Simulation summary

## amorphous Al2O3 capped with amorphous ZrO2, Zr atom (bonded to 6 O at 2.03 to 2.31 Å; 2.5 Å from the defect's centre; 4.1 Å into the amorphous ZrO2 from the interface) at an O vacancy (charge +1; spin moment 1 μB; 5.6 Å into the amorphous ZrO2 from the interface) in a stack
PBEsol ΔSCF on HSE06 geometries results
remark: atoms' shifts narrowly missed their lab check; one small model of the interface; the mean of any spin-split line; includes a wider rearrangement of the stack
core-level Zr 3d binding-energy shift (relative to the same atom without the defect): -0.89 eV

## orthorhombic Hf0.5Zr0.5O2(100)/amorphous SiO2 stack, Zr atom (bonded to 1 H at 2.05 Å and 6 O at 2.05 to 2.42 Å; bonded to the added H; 1.4 Å into the orthorhombic Hf0.5Zr0.5O2 from the interface) at an O vacancy with added H (charge +1; 0.4 Å into the orthorhombic Hf0.5Zr0.5O2 from the interface) in a stack
PBEsol ΔSCF on HSE06 geometries results
remark: atoms' shifts narrowly missed their lab check; one small model of the interface; the alloy is an ordered stand-in; includes a wider rearrangement of the stack
core-level Zr 3d binding-energy shift (relative to the mean line inside the orthorhombic Hf0.5Zr0.5O2 without the defect): 0.53 eV
initial-state part of the Zr 3d shift (relative to the mean line inside the orthorhombic Hf0.5Zr0.5O2 without the defect): 0.55 eV
final-state (screening) part of the Zr 3d shift (relative to the mean line inside the orthorhombic Hf0.5Zr0.5O2 without the defect): -0.02 eV